{"compound": "As2Bi4Se3", "space_group": "P-3m1, trigonal", "system": "Zn atom occupying a Bi lattice site", "method": "the study of a defect (r²SCAN+rVV10, against HSE06's band edges)", "E_form (mid-gap Fermi level, growth conditions favoring the defect) [eV]": 0.96, "ΔHf of the defect at EF = E_VBM + Eg/2 on its energetically preferred site, in its most favorable growth limit [eV]": 0.96}
{"compound": "Bi3O6Sc", "space_group": "R-3, rhombohedral", "system": "Ca atom occupying a Sc lattice site", "method": "the study of a defect (r²SCAN, against HSE06's band edges)", "E_form (mid-gap Fermi level, growth conditions favoring the defect) [eV]": -0.26}
{"compound": "In5SnSb3Te", "space_group": "P1", "system": "interstitial H", "method": "the study of a defect (r²SCAN+rVV10, against HSE06's band edges)", "E_form (mid-gap Fermi level, growth conditions favoring the defect) [eV]": 1.25}
{"compound": "antifluorite magnesium silicide", "system": "N interstitial", "method": "the study of a defect (r²SCAN, against HSE06's band edges)", "E_form (mid-gap Fermi level, growth conditions favoring the defect) [eV]": 2.24, "formation energy of the interstitial with the Fermi level at midgap, referenced to the pure element [eV]": -0.19}
{"compound": "InAlP2", "space_group": "P-4m2", "system": "Pd on In's site", "method": "the study of a defect (r²SCAN, against HSE06's band edges)", "E_form (mid-gap Fermi level, growth conditions favoring the defect) [eV]": 2.21}
{"compound": "orthorhombic SBT", "space_group": "Cmc2_1, orthorhombic", "system": "Ge atom occupying a Bi lattice site", "method": "the study of a defect (r²SCAN, against HSE06's band edges)", "E_form (mid-gap Fermi level, growth conditions favoring the defect) [eV]": 1.43}
{"compound": "PtSi64", "space_group": "R-3m", "system": "interstitial Pd", "method": "the study of a defect (r²SCAN, against HSE06's band edges)", "E_form (mid-gap Fermi level, growth conditions favoring the defect) [eV]": 1.30, "formation energy of the interstitial with the Fermi level at midgap, referenced to the pure element [eV]": 0.21}
{"compound": "orthorhombic yttrium tungstate", "space_group": "Pbcn, orthorhombic", "system": "F interstitial", "method": "the study of a defect (r²SCAN, against HSE06's band edges)", "E_form (mid-gap Fermi level, growth conditions favoring the defect) [eV]": 1.04, "formation energy of the interstitial with the Fermi level at midgap, referenced to the pure element [eV]": -2.05}